First-principles data

HF-induced Si–H bond breaking in the silicon model cluster SiH₂(SiH₃)–H in water, 3 extra explicit H2O, [etchant] = 1 M, direct route, no adduct by LC-ωPBE-D3(BJ)/SMD//B3LYP-D4 (remark: this method missed its lab check; the change with temperature is unreliable) -> log10 k (Eyring, per bond, k in s⁻¹, 80 °C, 1 M etchant) -1.8